First-principles data

Cd4Au [I4/m, no. 87]; r2SCAN; density of states N(E) averaged over approximately E_F ± 0.2 eV 0.347 states/eV per atom
wolframite indium tantalate [P2/c, no. 13], uniaxial [100] strain of -3%; LAK; strain-induced change in total energy 5.441 meV/atom; uniaxial stress σ (positive in tension) -4.133 GPa
TiHfAsSb [P3m1, no. 156], P3m1 configuration, 12% heteroatomic pairs; PBEsol; average volume per atom 20.1 A^3/atom
Pt5AgNi [R3m, no. 160]; r2SCAN+rVV10; net magnetic moment μ 0.20 μ_B/atom
Al3InNb12 [Pmmm, no. 47], uniaxial [010] strain of -0.75%; r2SCAN; a-axis length 5.215 Å; length of lattice vector b 5.197 Å; unit cell dimension c 10.42 Å; D_calc 7.706 g/cm^3; average nearest-neighbor distance 2.621 Å; d_min(Nb–first shell) 2.475 Å
wurtzite-kesterite copper zinc silicon sulfide, uniaxial [100] strain of -1%; r2SCAN; conduction-band effective mass 0.24 mₑ
Ba2ZrTiO6 [P4/mmm]; SCAN (remark: doubtful); conduction-band effective mass 0.74 mₑ
bcc lead; r2SCAN (remark: doubtful: the cell is unstable against strain in DFT); C11 27.54 GPa; C12 51.21 GPa; C44 16.18 GPa
AgCu2La2 [Immm, no. 71]; PBEsol; density of states N(E) averaged over approximately E_F ± 0.2 eV 0.674 states/eV per atom
WV4C4P [R-3m, no. 166]; PET-MAD-S 1.6 (machine-learned potential); wavenumber of the lowest-lying optical phonon at the Brillouin zone centre (negative if imaginary) 68.71 cm⁻¹
PdNi5Fe [Imm2, no. 44]; EAM (force field); bulk modulus B 157 GPa
HgCo2RhSc4 [R-3m, no. 166], under biaxial strain of -2.4% in the (0001) plane; PBEsol; density of states N(E) averaged over approximately E_F ± 0.2 eV 0.636 states/eV per atom; highest spin moment of any atom 0.000 Bohr magnetons; strain-induced change in total energy 10.45 meV/atom; average in-plane stress (tensile positive) -4.209 GPa
Ag2SrSeTe [P3m1, no. 156], under biaxial strain of +3% in the (10-10) plane, other dimensions fixed; r2SCAN; strain-induced change in total energy 15.15 meV/atom; average in-plane stress (tensile positive) 2.786 GPa
YbLiTe2 [R-3m, no. 166]; HSEsol (remark: without LO-TO splitting); highest Γ-point phonon frequency 221 cm⁻¹
Au2SbSe [R-3m]; PET-MAD-S 1.6 (machine-learned potential); C44 40.66 GPa; polycrystalline Poisson's ratio ν (Hill average) 0.408; longitudinal wave speed c_L in a polycrystal 3.163 km s⁻¹; aggregate shear-wave velocity V_S 1.244 km s⁻¹; Debye temperature (elastic) 150.2 K
PtVSe3Te [Cm, no. 8]; HSE06+D3(BJ); highest spin moment of any atom 1.374 Bohr magnetons